First-principles data

[BLYP] GaSb [R-3m], at 2 GPa (remark: doubtful: it relaxed to a cell whose proportions differ from the given one's by over 8%): volume = 27 Å³/atom